When missing oxygen atom in an amorphous InGaZnO4 network quenched at 3 K/ps (168-atom supercell, sample 6) is calculated with HSE06 (relaxed in HSE06) + transition-state theory with r²SCAN prefactors (remark: a learned potential made the glass; not checked against measurements), the Ea(D) of the defect (q = +2, 100–400 °C) is 1.42 eV and the lg(D0 / cm² s⁻¹), charge state +2, Arrhenius fit over 100–400 °C is -1.5.
We ran DD-r²SCAN on Br on O's site in alpha-quartz SiO2 (P3221) (net spin 0 μB at charge +1 and 1 μB at charge 0) (remark: one vibration describes it poorly; from an extrapolated curve; such barriers missed their lab check, and real ones can be far lower) and found that its classical barrier for electron capture at charge state +1 (configuration-coordinate diagram) is 0.10 eV, its Eb (Marcus), electron capture, q = +1 is 0.01 eV and its ΔEb for h⁺ capture (Marcus), initial charge state 0 is 0.70 eV.